Calculated properties

| compound | symmetry | system | method | remark | result |
|---|---|---|---|---|---|
| Cu$_3$AgIr | Cm, monoclinic | ε$_{biax}$ = +1.2% in the (001) plane | SOGGA11 | - | density of states within about 0.2 eV of the Fermi level 0.589 states/eV per atom; energy relative to the unstrained cell 3.409 meV/atom; mean in-plane stress, positive in tension 3.715 GPa |
| orthorhombic V$_2$O$_5$ | Pmmn, orthorhombic | ε$_{biax}$ = +3% in the (100) plane | r2SCAN+D3(BJ) | - | energy relative to the unstrained cell 7.939 meV/atom; mean in-plane stress, positive in tension 3.077 GPa |
| Br2Cs2FHRb2 | P2/m | - | DFT (LDA) | doubtful | hole mass (harmonic mean over directions) 1.923 m_e |
| WTi$_2$Mg | P4/mmm, tetragonal | - | DFT (PBEsol) | without LO-TO splitting | highest zone-center phonon 290 cm⁻¹ |
| Si$_4$GeSn$_3$ | Pmm2, orthorhombic | ε$_{biax}$ = +0.8% in the (010) plane | hybrid DFT (HSE06) | - | energy relative to the unstrained cell 1.616 meV/atom; mean in-plane stress, positive in tension 1.243 GPa |
| Ta2O5 | Pmmn | +3% uniaxial strain along [010], other dimensions held | DFT (r2SCAN) | - | mean distance to the nearest neighbour 1.951 Å; shortest distance from O to its first shell of neighbours 1.928 Å; longest distance from O to its first shell of neighbours 2.276 Å |
| PbInIr$_2$ | P4/mmm, tetragonal | - | DFT (PBEsol) | - | bulk modulus 170 GPa |
| Zn$_2$SeTe | P3m1, trigonal | - | DFT (LDA) | - | elastic constant C33 123.4 GPa; elastic constant C44 22.79 GPa; Poisson's ratio (Hill average) 0.305; longitudinal speed of sound in a polycrystal 4.135 km/s; transverse speed of sound in a polycrystal 2.191 km/s; elastic Debye temperature 252.5 K |